When the reaction Ni(Me-amd)2(g) + Al(CH3)3(g) → NiAl(s) + CH3NC(CH3)NCH2(g) + CH3CHNCH3(g) + 3/2 C2H4(g) + HCN(g) + 5/2 H2(g) (Me-amd: N,N'-dimethylacetamidinate) is calculated with RPBE//rev-vdW-DF2 (remark: this method missed its lab check, putting depositions too far uphill), the electronic reaction energy is 1.96 eV, the reaction free energy with each gas at 1 bar (200 °C) is -1.72 eV, the reaction free energy with each gas at 1 bar (300 °C) is -2.35 eV and the reaction free energy with each gas at 1 bar (400 °C) is -2.99 eV. We ran RPBE//rev-vdW-DF2 on the reaction 1/2 [Cu(iPr-amd)]2(g) + 1/2 Al(CH3)3(g) → Cu(s) + 1/2 Al(iPr-amd)(CH3)2(g) + 1/2 HiPr-amd(g) + 1/4 C2H4(g) (HiPr-amd: N,N'-diisopropylacetamidine, iPr-amd: N,N'-diisopropylacetamidinate) (remark: this method missed its lab check, putting depositions too far uphill) and found that its electronic reaction energy is -1.12 eV, its reaction free energy with each gas at 1 bar (200 °C) is -1.31 eV, its reaction free energy with each gas at 1 bar (300 °C) is -1.36 eV and its reaction free energy with each gas at 1 bar (400 °C) is -1.40 eV. We ran rev-vdW-DF2 on the reaction CoCp(CO)2(g) + 9/2 chd(g) → Co(s) + 9/2 C6H6(g) + 5/2 C2H4(g) + 2 CO(g) + 2 H2(g) (chd: 1,3-cyclohexadiene) (remark: this method missed its lab check, putting depositions too far uphill) and found that its electronic reaction energy is 0.79 eV, its reaction free energy with each gas at 1 bar (200 °C) is -3.38 eV, its reaction free energy with each gas at 1 bar (300 °C) is -4.11 eV and its reaction free energy with each gas at 1 bar (400 °C) is -4.85 eV. When the reaction CoH(PF3)4(g) + 2 SiH2I2(g) → CoSi2(s) + 4 PF3(g) + 1/2 H2(g) + 4 HI(g) is calculated with optB88-vdW//rev-vdW-DF2 (remark: this method missed its lab check, putting depositions too far uphill), the electronic reaction energy is 3.30 eV, the reaction free energy with each gas at 1 bar (200 °C) is -0.83 eV, the reaction free energy with each gas at 1 bar (300 °C) is -1.60 eV and the reaction free energy with each gas at 1 bar (400 °C) is -2.36 eV. When the reaction Ru(acac)3(g) → Ru(s) + 9/2 C2H4(g) + 6 CO(g) + 3/2 H2(g) (acac: acetylacetonate) is calculated with optB88-vdW//rev-vdW-DF2 (remark: this method missed its lab check, putting depositions too far uphill), the electronic reaction energy is 9.79 eV, the reaction free energy with each gas at 1 bar (200 °C) is 0.53 eV, the reaction free energy with each gas at 1 bar (300 °C) is -1.17 eV and the reaction free energy with each gas at 1 bar (400 °C) is -2.86 eV. When the reaction Rh(acac)(cod)(g) + 67/2 O3(g) → Rh(s) + 13 CO2(g) + 67/2 O2(g) + 19/2 H2O(g) (acac: acetylacetonate, cod: 1,5-cyclooctadiene) is calculated with rev-vdW-DF2 (remark: this method missed its lab check, putting depositions too far uphill), the electronic reaction energy is -112.98 eV, the reaction free energy with each gas at 1 bar (200 °C) is -127.60 eV, the reaction free energy with each gas at 1 bar (300 °C) is -130.74 eV and the reaction free energy with each gas at 1 bar (400 °C) is -133.81 eV. We ran r2SCAN+rVV10//rev-vdW-DF2 on the reaction [Al(N(CH3)2)3]2(g) + 1/2 [RhCl(CO)2]2(g) → RhAl(s) + Al(N(CH3)2)2Cl(g) + 4 CH3NCH2(g) + 2 CO(g) + 2 H2(g) (remark: this method missed its lab check, putting depositions too far uphill) and found that its electronic reaction energy is 6.77 eV, its reaction free energy with each gas at 1 bar (200 °C) is 0.30 eV, its reaction free energy with each gas at 1 bar (300 °C) is -0.86 eV and its reaction free energy with each gas at 1 bar (400 °C) is -2.02 eV. When the reaction Ir(MeCp)(chd)(g) + 6 HCOOH(g) → Ir(s) + C6H6(g) + 12 CO(g) + 21/2 H2(g) (chd: 1,3-cyclohexadiene) is calculated with r2SCAN+rVV10//rev-vdW-DF2 (remark: this method missed its lab check, putting depositions too far uphill), the electronic reaction energy is 15.40 eV, the reaction free energy with each gas at 1 bar (200 °C) is 1.75 eV, the reaction free energy with each gas at 1 bar (300 °C) is -0.53 eV and the reaction free energy with each gas at 1 bar (400 °C) is -2.82 eV. When the reaction ZrCp2Cl2(g) + Si3H8(g) → ZrSi2(s) + 2 CpH(g) + SiCl2(g) + 3 H2(g) is calculated with rev-vdW-DF2 (remark: this method missed its lab check, putting depositions too far uphill), the electronic reaction energy is 2.66 eV, the reaction free energy with each gas at 1 bar (200 °C) is 0.17 eV, the reaction free energy with each gas at 1 bar (300 °C) is -0.32 eV and the reaction free energy with each gas at 1 bar (400 °C) is -0.80 eV. We ran RPBE//rev-vdW-DF2 on the reaction 2 Ni(dmap)2(g) + SiH2I2(g) → Ni2Si(s) + 2 Hdmap(g) + 2 CH3N(CH3)CH2C(CH3)O(g) + H2(g) + I2(g) (Hdmap: 1-dimethylamino-2-propanol, dmap: 1-dimethylamino-2-propoxide) (remark: this method missed its lab check, putting depositions too far uphill) and found that its electronic reaction energy is -1.40 eV, its reaction free energy with each gas at 1 bar (200 °C) is -4.43 eV, its reaction free energy with each gas at 1 bar (300 °C) is -5.02 eV and its reaction free energy with each gas at 1 bar (400 °C) is -5.60 eV. We ran r2SCAN+rVV10//rev-vdW-DF2 on the reaction 11/3 Ni2Al3(s) + Ni(CO)4(g) → 4/3 Al2O3(s) + 25/3 NiAl(s) + 4 C(s) (remark: this method missed its lab check, putting depositions too far uphill) and found that its electronic reaction energy is -16.81 eV, its reaction free energy with each gas at 1 bar (200 °C) is -15.10 eV, its reaction free energy with each gas at 1 bar (300 °C) is -14.76 eV and its reaction free energy with each gas at 1 bar (400 °C) is -14.42 eV. When the reaction MoO2Br2(g) + 5 SiH2I2(g) → MoSi2(s) + SiBr2(g) + 2 SiO(g) + 5/2 H2(g) + 5 HI(g) + 5 I(g) is calculated with rev-vdW-DF2 (remark: this method missed its lab check, putting depositions too far uphill), the electronic reaction energy is 13.52 eV, the reaction free energy with each gas at 1 bar (200 °C) is 8.01 eV, the reaction free energy with each gas at 1 bar (300 °C) is 6.93 eV and the reaction free energy with each gas at 1 bar (400 °C) is 5.86 eV. We ran optB88-vdW//rev-vdW-DF2 on the reaction W(CO)6(g) + 2 (CH3)2NNH2(g) → W(s) + 3 CH3NCH2(g) + 3 CO2(g) + HCN(g) (remark: this method missed its lab check, putting depositions too far uphill) and found that its electronic reaction energy is 0.28 eV, its reaction free energy with each gas at 1 bar (200 °C) is -2.65 eV, its reaction free energy with each gas at 1 bar (300 °C) is -3.20 eV and its reaction free energy with each gas at 1 bar (400 °C) is -3.75 eV. We ran rev-vdW-DF2 on the reaction Ni(iPr-dad)2(g) + 38 O3(g) → Ni(s) + 12 CO2(g) + 4 HCN(g) + 38 O2(g) + 14 H2O(g) (iPr-dad: 1,4-diisopropyl-1,4-diazabutadiene) (remark: this method missed its lab check, putting depositions too far uphill) and found that its electronic reaction energy is -121.15 eV, its reaction free energy with each gas at 1 bar (200 °C) is -141.79 eV, its reaction free energy with each gas at 1 bar (300 °C) is -146.12 eV and its reaction free energy with each gas at 1 bar (400 °C) is -150.35 eV. We ran r2SCAN+rVV10//rev-vdW-DF2 on the reaction 2 [AlH(CH3)2]2(g) + 1/4 [CuCl]4(g) → CuAl(s) + 2 Al(CH3)3(g) + Al(CH3)2Cl(g) + 2 H2(g) (remark: this method missed its lab check, putting depositions too far uphill) and found that its electronic reaction energy is -0.46 eV, its reaction free energy with each gas at 1 bar (200 °C) is -2.42 eV, its reaction free energy with each gas at 1 bar (300 °C) is -2.80 eV and its reaction free energy with each gas at 1 bar (400 °C) is -3.18 eV. When the reaction 3/4 Pt(s) + H2O2(g) → 1/4 Pt3O4(s) + H2O(g) is calculated with rev-vdW-DF2 (remark: not checked against measurements), the electronic reaction energy is -1.96 eV, the reaction free energy with each gas at 1 bar (200 °C) is -1.85 eV, the reaction free energy with each gas at 1 bar (300 °C) is -1.82 eV and the reaction free energy with each gas at 1 bar (400 °C) is -1.80 eV.